Simulation summary

crystal; case; functional; remark; result
oxygen vacancy (V_O) in a-In₂O₃; Fermi energy at EC, chemical potential set by ½O₂; HSE06; "a learned potential made the glass; not checked against measurements"; standard deviation across samples of the minimum formation energy over all sites, charge +2 0.21 eV
hydrogen interstitial (H_i) in a-In-Hf-Zn-O with In:Hf:Zn = 3:1:2; Fermi energy at EC, chemical potential set by ½H₂; DD-PBE0; "a learned potential made the glass; not checked against measurements"; "standard deviation across samples of the minimum formation energy over all sites, charge +1 0.19 eV; std. dev. over samples of E_form at the lowest-energy site (charge -1, hydride sites only at charge -1) 0.19 eV"
oxygen vacancy in 1:1:4 amorphous In-Ga-Zn oxide (In:Ga:Zn cation ratio); Fermi energy at EC, chemical potential set by ½O₂; HSE06; "a learned potential made the glass; not checked against measurements"; standard deviation across samples of the minimum formation energy over all sites, charge +2 0.18 eV
hydrogen interstitial (H_i) in amorphous Sn-Zn oxide with Sn:Zn = 1:1; Fermi energy at EC, chemical potential set by ½H₂; DD-PBE0; "a learned potential made the glass; not checked against measurements"; "standard deviation across samples of the minimum formation energy over all sites, charge +1 0.10 eV; std. dev. over samples of E_form at the lowest-energy site (charge -1, hydride sites only at charge -1) 0.17 eV"